Computed values

We ran r2SCAN ΔSCF on r2SCAN+rVV10 geometries on a surface O atom (bonded to H and In, and to Zn of the adsorbate; 0.8 Å above the adsorbate-free surface's top heavy atom) beside the adsorbed product of the step O-ZnEt* + H2O → O-Zn(OH)* + C2H6 (earlier: ZnEt2 binds at O-H and loses Et as C2H6) on hydroxyl-terminated bixbyite In2O3(111) with 3.4 bridging OH groups per square nanometer (surface coverage 0.56 nm⁻²) (remark: its lab check passed, but had no case like this; the product may have lower forms) and found that its O 1s binding energy (referenced to the vacuum level of the adsorbate-free surface, calibrated to one measured line) is 536.21 eV, its EB(O 1s) − EB(substrate O 1s) is 2.34 eV, its O 1s BE shift from the substrate line (initial-state part only) is 0.96 eV and its final-state (screening) contribution to the O 1s binding energy shift from the substrate line is 1.38 eV. We ran RPBE on r2SCAN geometries on Nb on Ta's site in amorphous Ru37Ta37N26 (mean over sites) (remark: not checked against measurements; a learned potential made the glass; only 2 sites gave a value) and found that its substitution energy with bulk Nb and bulk Ta as reference states is 0.05 eV. When the etch step (*P)2(*PF)InF → the surface without it + InF(g) (InF leaving; once the site has reacted with 1 F2) on adsorbate-free InP(110) (cell area 1.47 nm²) is calculated with r2SCAN+rVV10 (remark: the saddle covers only part of the step), the QTAIM charge of the reacting In atom in the transition state is 1.05 e. We ran HISS on interstitial H near the interface of SiO2 on the polar faces of Al0.25Ga0.75N (0.0 Å into the amorphous SiO2 from interface 2, the N face, (000-1), of Al0.25Ga0.75N against SiO2, bonded to 1 O at charge +1, bonded to 1 N at charge -1) (remark: one site in one model; a metastable level in HSE06; the H stays a proton, with its electrons on the stack's own atoms; the same calculation in HSE06 missed its lab check) and found that its (0/-1) charge transition level above the VBM of Al0.25Ga0.75N is 3.56 eV. We ran RPBE//rev-vdW-DF2 on the formation of Al(CH3)2* and H* from AlH(CH3)2* on the Al/Co-terminated CoAl(110) slab with Al preadsorbed at an areal density of 14.3 nm⁻² (A = 0.91 nm²) (remark: this method puts whole depositions too far uphill; it may split as it lands; an adsorbed state may be short-lived) and found that its reaction energy relative to isolated adsorbed species, without coadsorbate interactions is 0.09 eV. When an ordered monolayer of the carboxylic acid C9H18O2 (R-COOH → RCOO* + ½ H2, R = octyl) on uncoated TiC(100) substrate (grafting density 3.57 molecules/nm², 1 per simulation cell) is calculated with optB88-vdW on rev-vdW-DF2 geometries (remark: this kind of calculation missed its lab check; such changes were mostly too negative; noisy by about 0.05 eV), the change in work function after coating (Δφ) is -0.38 eV. When an O atom (bonded to 1 Zn at 1.96 Å, 2 In at 2.10 to 2.16 Å and 1 Ga at 2.14 Å; 5.0 Å from the defect's centre; 6.8 Å into the amorphous In3GaZn2O8 from the interface) at an O vacancy (charge +2; 6.8 Å into the amorphous In3GaZn2O8 from the interface) in a stack of a-Al2O3 on a-In3GaZn2O8 is calculated with PBEsol ΔSCF on HSE06 geometries (remark: atoms' shifts narrowly missed their lab check; one small model of the interface; includes a wider rearrangement of the stack; an unsure alignment), the O 1s core-level shift (CLS) referenced to the same atom in the defect-free cell is 1.06 eV, the contribution of initial-state effects to the oxygen 1s XPS shift compared with the same atom without the defect is 1.26 eV and the O 1s ΔBE, final-state part (with defect minus without, same atom) is -0.20 eV. When a surface Hf atom (bonded to 6 O, and to Cl of the adsorbate; 1.5 Å below the adsorbate-free surface's top heavy atom; one of 2 alike) beside reacted WCl6 (split into Cl5W (on Hf and O) and Cl (on Hf)) on hydroxylated monoclinic HfO2(-111), with 2.3 terminal OH and 2.3 bridging OH per nm² (coverage 0.76 per nm²) is calculated with HSE06 ΔSCF on r2SCAN+rVV10 geometries (remark: its lab check passed, but had no case like this; other products may be lower; less sure for a transition metal in a compound), the EB(Hf 4f7/2) − EB(substrate Hf 4f7/2) is 0.07 eV. When a nearest-neighbor Fe_Ga–F_N pair in wurtzite gallium nitride (charge +1, spin 2, about Cs symmetry, nucleus: N with 3 Ga at 1.91 to 1.94 Å and 1 Fe at 1.95 Å, 1.95 Å from the atom with the most spin) is calculated with PBEsol on HSE06 geometries, the ¹⁴N isotropic hyperfine coupling constant is 1.80 MHz, the axial part b of the ¹⁴N hyperfine interaction (A∥ = a_iso + 2b) is 0.65 MHz, the CQ(¹⁴N) is -1.03 MHz and the ∫(ρ↑ − ρ↓) dV over the atom's Voronoi cell is 0.139 electrons. When Ge impurity at the (11-22) symmetric tilt boundary with [1-100] tilt axis in hexagonal close-packed Ru (one segregated atom for every 0.95 nm² of boundary) is calculated with r²SCAN (remark: this method missed its lab check), the segregation energy at the most stable site, relative to a substitutional site in bulk Ru (negative = favorable segregation) is -0.36 eV. We ran r²SCAN on an O vacancy with one H 3.4 Å away (charge 0; as H on metal; the missing O was bonded to 3 Ga; the metals nearest to the vacant site are Ga at 2.2 Å, Ga at 2.4 Å, Ga at 2.6 Å, Ga at 3.1 Å and Ga at 3.3 Å) in amorphous Ga2O3 (a-Ga2O3) (remark: not checked against measurements; a learned potential made the glass; this form is never the stable one in HSE06) and found that its standard deviation σ of the entire In, Ga and H hyperfine pattern in ESR is 181.0 mT, its root-mean-square width of the entire electron spin resonance spectrum arising from indium, gallium and hydrogen hyperfine interactions (neglecting the nucleus that broadens it most) is 2.7 mT and its participation ratio (PR) of the spin density as a fraction of a roughly 180-atom cell is 0.014. When V_As in zinc-blende aluminum arsenide (N↑ − N↓ equivalent to 0 μB at q = +1 and 1 μB at q = 0) is calculated with HSE06 (remark: one charge is never the lowest (negative U)), the ΔQ (+1/0) is 5.00 amu^½ Å and the largest single-atom relaxation between charge states +1 and 0 is 0.30 angstrom. We ran PBEsol on the band of the twist of SiH2 bonded to N and O (mixed with the C-C stretch of CH3 bonded to C; one mode per cell) at the reacting site before the step O-H* + O-SiH2(NHtBu)* → (O)2SiH2* + tBuNH2 (earlier: SiH2(NHtBu)2 binds at O-H and loses NHtBu as tBuNH2) on a-InGaZnO4 terminated by OH at an areal density of 6.9 nm⁻² (simulation cell of 1.2 nm²) (remark: such values missed their lab check in r2SCAN+rVV10; one small patch, and a learned potential made the glass) and found that its harmonic frequency is 781 cm⁻¹. When titanium disilicide (space group P6_222) (C40 crystal, shear plane (11-21), shear direction [-12-1-3], cell otherwise free to relax) is calculated with r²SCAN, the d(Ti–Si) of the most stretched bond at shear strain γ = 17.5% is 2.919 angstrom, the d(Ti–Si) of the most stretched bond at shear strain γ = 21% is 2.986 angstrom, the d(Ti–Si) of the most stretched bond at shear strain γ = 24.5% is 3.094 angstrom, the d(Ti–Si) of the most stretched bond at shear strain γ = 26.2% is 3.165 angstrom and the d(Ti–Si) of the most stretched bond at shear strain γ = 28% is 3.352 angstrom. We ran r2SCAN-D4/SMD//B3LYP-D4 on the wet-etch step in which aqueous F⁻ breaks the V-O bond of the V2O5 cluster model VO(OH)2-OVO(OH)2 (microsolvated by 3 extra waters, 1 mol/L etchant, metal binds the entering ligand first) (remark: this method missed its lab check; includes the metal's uptake of water; the metal may hold too few waters; forms with a further bridge, which can be much lower, were left out) and found that its relative free energy of the pre-cleavage intermediate carrying a new non-aqua ligand on the metal (25 °C, sum of isolated reactants set to zero) is -35.1 kJ/mol and its relative Gibbs energy of the post-reaction complex (25 °C, separated reactants as zero) is -15.5 kJ/mol. When the dissociation of adsorbed SiH3N(CH3)2 into adsorbed SiH2N(CH3)2 and H on Mo/Si-terminated tetragonal MoSi2(110) is calculated with harmonic transition-state theory on optB88-vdW//rev-vdW-DF2 (remark: the same calculation in rev-vdW-DF2 missed its lab check on barriers), the base-10 logarithm of the forward reaction rate constant in s⁻¹ at 200 °C is 9.6, the base-10 logarithm of the forward reaction rate constant in s⁻¹ at 300 °C is 10.1, the base-10 logarithm of the forward reaction rate constant in s⁻¹ at 400 °C is 10.3, the log10(k_rev/s⁻¹) at 300 °C, per site at unit coverages is 8.7 and the base-10 logarithm of the reactive sticking coefficient at 300 °C is 0.0. When the etch step (*Ge)3Ge(NH2) + HCl(g) → (*Ge)2GeCl(NH2) + *GeH (HCl breaking the Ge-Ge back bond) on Ge(111) with one H bonded to every outermost Ge atom (cell area 1.25 nm²) is calculated with RPBE//r2SCAN+rVV10 (remark: not checked against measurements; a proton is already shared or passed in the adsorbed state), the E_ads before reaction (negative = bound) is -0.23 eV. When a nearest-neighbor H_i–F_O pair in cubic yttria (charge -1, spin 1/2, about C1 symmetry, nucleus: Y with 6 O at 2.24 to 2.38 Å, 3.66 Å from the atom with the most spin) is calculated with DD-PBE0 on HSE06 geometries, the ∫(ρ↑ − ρ↓) dV over the atom's Voronoi cell is 0.141 electrons. We ran r²SCAN on Zn diffusion along the Σ5 (210)[001] symmetric tilt grain boundary in fcc Rh (remark: this method missed its lab check) and found that its migration energy of the Zn–vacancy pair on Rh sites along [001] is 1.18 eV, its migration energy of the Zn–vacancy pair on Rh sites along [1-20] is 1.44 eV, its Zn interstitial/interstitialcy migration energy, [001] direction is 1.23 eV and its Zn interstitial/interstitialcy migration energy, [1-20] direction is 1.69 eV. When an N atom (in C8H24N4Ta; bonded to 2 C and Ta; one of 2 alike) of reacted Ta(NMe2)5 (split into C8H24N4Ta (on Ni and Si) and C2H6N (on Ni and Si)) on clean (010) face of orthorhombic NiSi (Pnma, shortest axis b) (surface coverage 0.44 nm⁻²) is calculated with r2SCAN ΔSCF on r2SCAN+rVV10 geometries (remark: not checked against measurements; the thin slab distorts; the surface is metastable, as it has a lower form; other products may be lower), the initial-state part of the N 1s shift (relative to N bonded to 2 C and Ta in gaseous Ta(NMe2)5, a mean over 5 such atoms, after adding the adsorbate-free surface's work function) is 2.04 eV. We ran RPBE on r2SCAN geometries on dissolved Cr in IrO2 (space group P42/mnm) (rich limits set by the pure elements or spontaneous vacancies, ignoring other compounds) (remark: the same calculation in r2SCAN missed its lab check) and found that its Q (V_Ir mechanism, equilibrium, Ir-rich, from the most stable site) is 6.10 eV and its O-rich equilibrium activation enthalpy of diffusion via V_Ir, with its most stable site as the zero of energy is 4.27 eV. We ran HSE06 on the H interstitial at the SiO2/Si0.75Ge0.25(110) interface (Si0.75Ge0.25 strained to Si) (0.4 Å into the amorphous SiO2 from interface 1, bonded to 1 Si at charge +1, bonded to 1 Si at charge -1, Fermi level at the VBM of Si0.75Ge0.25, against H2 molecules) (remark: one site in one model; its rebonding leaves an atom further out short of a bond; not checked against measurements) and found that its formation energy of the -1 charge state is 1.56 eV. We ran r²SCAN on an O atom (bonded to 2 Ga and 1 Zn; 3.95 Å from the defect) at interstitial H (charge -1; as H on metal; nearest metals Ga at 1.5 Å, Zn at 2.1 Å, Ga at 2.5 Å, Ga at 2.8 Å and Ga at 2.9 Å) in amorphous gallium zinc oxide with an atomic Ga:Zn ratio of 5:1 (remark: not checked against measurements; a learned potential made the glass; usually not the lowest form at this charge; without the cell's charged background, about 0.2 eV higher per unit of positive charge; with the core hole its sign may differ) and found that its initial-state chemical shift of the O 1s binding energy from its mean in the defect-free film is -0.39 eV and its ΔEB(O 1s, initial state) with respect to the same site in the defect-free cell is 0.02 eV. We ran r2SCAN+rVV10//rev-vdW-DF2 on CH2CH2I adsorbed on Mo(110) precovered with 5.3 I per nm² (1.12 nm² cell) (remark: the same calculation in rev-vdW-DF2 missed its lab check on clean surfaces; the layer rearranges into a higher form than its reference, and a lower one may exist) and found that its formation energy relative to CH4(g), HI(g) and H2(g) is 1.59 eV.